orthorhombic In2RhY in Cmcm, #63 by r2SCAN -> formation energy -0.73 eV per atom